Crystal  Symmetry  System  Theory  Result
intermetallic NaAg2  #227  neutral Ag vacancy (V_Ag), 24-atom supercell, Ag-rich conditions  GGA-PBE  E_f 0.71 eV
Ti2SiGe  #12  -  r²SCAN  average DOS within approximately ±0.4 eV of the Fermi level 0.568 states/eV per atom